Computed values

When Hf3NbTi2C6 [No. 12] is calculated with PET-MAD-S 1.6 (machine-learned potential), the lowest optical phonon at the zone centre (negative if imaginary) is 111.0 cm⁻¹.
We ran PBEsol on ordered Mg0.5Hg0.5Se0.25Te0.75 [No. 6] and found that its energy of formation is -0.5 eV/atom.
When 1T-HfSe2 [No. 164] (-1.5% [11-20] uniaxial strain, lateral dimensions fixed) is calculated with PET-OMat-S+D3(BJ) (machine-learned potential), the lowest optical phonon at the zone centre (negative if imaginary) is 87.92 cm⁻¹.
We ran PBE on VGe3 [No. 223] and found that its density of states within about 0.2 eV of the Fermi level is 0.563 states/eV per atom, its spin polarisation near the Fermi level is -18.78 % and its largest spin moment on one atom is 1.562 μB.